Computed values

the reaction Mo(CH2CHCH2)Cp(CO)2* + H* → Mo(CH2CHCH2)(CO)2* + CpH* on Mo(321)
functional: harmonic transition-state theory on RPBE//rev-vdW-DF2
remark: the barrier may be far too high, as the path may not begin at the reactant's lowest pose; only an estimate, as no saddle converged
lg(kf/s⁻¹) at 200 °C, site-normalised, unit coverages: -10.2
lg(kf/s⁻¹) at 300 °C, site-normalised, unit coverages: -5.9
lg(kf/s⁻¹) at 400 °C, site-normalised, unit coverages: -2.8
base-10 logarithm of the per-site reverse rate constant in s⁻¹ at 300 °C and unit coverages: -13.8

gaseous Mo(CO)3⁻, doublet, anion of: tricarbonylmolybdenum
functional: ωB97X-D3(BJ)
zero-point energy: 0.681 eV
minimum harmonic frequency ω_min: 90 cm-1
highest harmonic frequency ω_max: 2019 cm-1

gas-phase dissociative ionization e⁻ + SiH2(thf) → SiH2⁺ + THF + 2 e⁻, thf: tetrahydrofuran
functional: PBE0-D3(BJ)//ωB97X-D3(BJ)
remark: not checked against measurements
thermochemical threshold at 0 K: 9.92 eV

amorphous In-Ga-Zn oxide (In:Ga:Zn = 1:2:1), Ga atom (neighbours O at 1.85, 1.91 and 1.93 Å; nearest metal Zn at 2.96 Å; 1.78 Å from the defect) with the most spin in its sphere at an O vacancy (charge +1; the missing O was bonded to 1 In and 2 Ga; nearest metals Ga at 1.8 Å, Ga at 2.3 Å, In at 3.3 Å, In at 3.3 Å and Ga at 3.5 Å)
functional: LAK on r2SCAN geometries
remark: not checked against measurements; a learned potential made the glass; the isotropic part lacks core polarization; this form is never the stable one in HSE06
⁶⁹Ga isotropic hyperfine coupling constant: 3693 MHz
smallest-magnitude principal value of the ⁶⁹Ga hyperfine tensor: 3608 MHz
principal value of A(⁶⁹Ga) with the second-largest magnitude: 3609 MHz
⁶⁹Ga hyperfine tensor eigenvalue of greatest magnitude: 3861 MHz

amorphous SiO2 with 4.1 OH per nm², reaction O-H* + MoO2Cl2 → O-MoO2Cl* + HCl at a full inhibitor layer of trimethoxy(phenyl)silane (bound by SiPh(OMe)3 + H* → SiC8H11O2* + CH4O; 2.1 per nm²), 1.45 nm² cell, gas at 10 Pa
functional: transition-state theory on HSE06-D3(BJ)//r2SCAN+rVV10
remark: not checked against measurements; one patch of a glass that a learned potential made; the slab has a lower form; with estimated vibrations
log10 of the net turnover frequency in s⁻¹ at 250 °C, neglecting competing reactions: 0.5
log10 of the net turnover frequency in s⁻¹ at 400 °C, neglecting competing reactions: 0.2
log10 of the net turnover frequency in s⁻¹ at 550 °C, neglecting competing reactions: 0.0

gaseous HfOI2, name: diiodooxohafnium
functional: B2GP-PLYP-D3(BJ)//ωB97X-D3(BJ)
remark: not checked against measurements
IP_vert: 9.86 eV
adiabatic IP: 9.28 eV
adiabatic electron affinity Eea: 2.23 eV

WO2F(ads) → WO2(ads) + F(ads) on Si-terminated tetragonal WSi2(112)
functional: harmonic transition-state theory on r2SCAN+rVV10//rev-vdW-DF2
remark: the same calculation in rev-vdW-DF2 missed its lab check on barriers; the surface itself rearranges
base-10 logarithm of the per-site reverse rate constant in s⁻¹ at 300 °C and unit coverages: 1.9

bare Cu(111) versus amorphous SiO2 with 4.1 OH per nm², initial uptake of HfI4 after the inhibitor acetic acid (100 Pa; a full layer wherever it stays), precursor at 10 Pa
functional: transition-state theory on optB88-vdW//r2SCAN+rVV10 (no better than guessing on published processes)
remark: r2SCAN+rVV10 missed its lab check on sticking probabilities; first steps on ideal surfaces, not a film's selectivity; one patch of a glass that a learned potential made; the limits are for a further step that takes 1 s or no time; the reference surface relaxed to a lower form; the slab has a lower form; this approach missed its lab check on selectivity; uptake on Cu(111) is rough; uptake on SiO2 may be too high
log10 uptake-rate ratio, Cu(111) over SiO2, at 150 °C (lower bound): -9.4
upper estimate of log10 of the uptake rate on Cu(111) relative to SiO2 at 150 °C: -2.7

the aqueous half-reaction [CeO(H2O)6]²⁺ + H2O + H⁺ + e⁻ ⇌ [Ce(OH)(H2O)7]²⁺
functional: r2SCAN-D4/SMD//B3LYP-D4 with no outer waters
remark: the same calculation in ωB97M-V/SMD missed its lab check; the method's mean absolute error on like measurements is 0.26 V; Ce's f orbital was held fixed, which can move it by several kJ/mol
standard reduction potential E° versus the standard hydrogen electrode: 0.70 V

clean TiN(100) surface, ordered monolayer of the thiol C10H5F17S (R-SH → RS* + ½ H2, R = 1H,1H,2H,2H-perfluorodecyl)
functional: r2SCAN+rVV10 on rev-vdW-DF2 geometries
remark: this kind of calculation missed its lab check
most stable coverage by energy per molecule (among 2.8, 3.2 and 3.74): 3.20 molecules/nm²

Si-doped polar orthorhombic (Pca2_1) HfO2 with Si on 6.25% of the cation sites and uncompensated vacancies on 1.56% of the O sites, zero stress, single Hf30Si2O63 SQS cell, homogeneous polarization switching with polar and spacer layers interchanged
functional: HSE06 on r2SCAN+rVV10 geometries
remark: not checked against measurements; may be too low, as this method's own top may lie elsewhere; another path to the same state is lower
ferroelectric switching barrier: 26.8 meV per formula unit

a-In–Ga–Zn–O with cation ratio In:Ga:Zn = 1:3:6, Zn atom (bonded to 5 O; 3.62 Å from the defect) at an O vacancy holding one H (charge +1; as H on metal; the missing O was bonded to 1 In, 1 Ga and 2 Zn; nearest metals Ga at 1.9 Å, Zn at 2.0 Å, Zn at 2.4 Å, In at 2.8 Å and Zn at 3.6 Å)
functional: HSE06 on r2SCAN geometries
remark: such values missed their lab check; a learned potential made the glass
C_Q (e²qQ/h) of ⁶⁷Zn: 17.3 MHz

ruthenium (Ru) (space group P6_3/mmc, no. 194), isolated 0.64 nm thick (0001) slab, 3 atomic layers thick, top surface covered by an ordered hydrogen overlayer at 7.9 atoms nm⁻²
functional: RPBE on rescaled r2SCAN geometries
remark: not checked against measurements
hydrogen adsorption energy ΔE_ads per adatom (referenced to ½ H2, negative if favorable, without zero-point correction): -0.38 eV

amorphous In-Zn-O (In:Zn = 5:1) containing one interstitial O2 molecule, mean over sites beside voids
functional: DFT-HSE06
remark: a learned potential made the glass; not checked against measurements, and a related check on crystals missed
U_eff: 0.45 eV

wurtzite GaN with 4.17% Sr and 4.17% Hf on the cation sublattice, fully relaxed, single Ga44Sr2Hf2N48 SQS
functional: DFT-HSE06
remark: not checked against measurements
electromechanical coupling coefficient k_t²: 2.6 %

hydrogenated amorphous silicon nitride (SiN:H) with 20% H (modelled as Si44N62H26), reaction Si-H + NH3 → Si-NH2 + H2 of one molecule with one Si-H bond, at one 1.46 Å bond picked as typical, with the attacked Si bonded to 1 H and 3 N, and the leaving H to 1 Si
functional: r2SCAN+rVV10
remark: this method missed its lab check on reaction energies; the glass is a bond-switching model
overall reaction energy from the separated molecule and glass to the reacted glass and gaseous by-product (negative if exothermic): -0.44 eV